First-principles data

## wurtzite AlN [P63mc], Mo on Al's site
HSE06 results
luminescence band width at 300 K for capture of a hole by the defect with charge 0: 0.59 eV

## Sb2S3 [P-1], interstitial H, in the growth that favours it most
r²SCAN+rVV10 with HSE06 band edges results
remark: further charges may be stable
formation energy E_f of the defect with charge +1 for a Fermi level at the top of the valence band: -0.07 eV
formation energy E_f of the defect with charge -1 for a Fermi level at the top of the valence band: 2.96 eV

## AlGeP [P3m1]
r²SCAN with HSE06 band edges results
p-type Fermi-level pinning energy relative to the valence band maximum: -0.56 eV
n-type doping limit below the CBM: -0.37 eV

## (110) Mg2Au3Zn surface [P4/mmm], Mg2Au3Zn termination above Mg2Au3Zn
r2SCAN results
out-of-plane displacement of outer gold atoms (positive away from the slab centre): -0.09 Å
out-of-plane displacement of outer magnesium atoms (positive away from the slab centre): 0.07 Å
out-of-plane displacement of outer zinc atoms (positive away from the slab centre): 0.06 Å

## (101) YIrAl surface [Pnma], YIr termination above Y
r2SCAN results
mean tensile surface stress (τ_11 + τ_22)/2: 2.0 N/m

## monoclinic Ga2O3, defect pair of a hafnium-on-gallium substitution and a hafnium-on-gallium substitution (HfGa–HfGa)
HSE06 results
binding energy (Fermi level at the host's own trapped hole's level, positive = bound): -0.32 eV
binding energy (Fermi level in the middle of the gap, positive = bound): -0.32 eV
binding energy (Fermi level at the conduction band minimum, positive = bound): -0.32 eV
binding energy (neutral defects, positive = bound): -0.32 eV

## MgZnTe2 [I-42d], interstitial Te
r²SCAN+rVV10 with HSE06 band edges results
remark: further charges may be stable
zero-phonon line for electron capture in charge state +2: 2.44 eV
E_rel (e⁻ capture at q = +2): 0.92 eV
peak emission energy E_em for electron capture at charge +2 (if radiative): 1.52 eV
emission FWHM at 300 K for electron capture in charge state +2: 0.52 eV

## (11-1) GeSi2S6 surface [C2/c], S termination above S and SiS, from the bulk band edges
r2SCAN results
ionization potential: 6.29 eV